According to r2SCAN and r2SCAN+rVV10, SrBi2O4 (C2/m) has a high-frequency dielectric constant of 4.66, an ε_ion of 10.4, a refractive index of 2.16, an optical birefringence of 0.232, an optical reflectivity at photon energies below E_g of 0.134 and an electronic polarizability α_e of 16.3 Å³ per formula unit.
At the r2SCAN meta-GGA level, CaLa2HfO6 (R3) shows a high-frequency dielectric constant of 4.16, an ε_ion of 16.9, a refractive index of 2.04, an optical birefringence of 0.064, an optical reflectivity at photon energies below E_g of 0.117 and an electronic polarizability α_e of 18.2 Å³ per formula unit.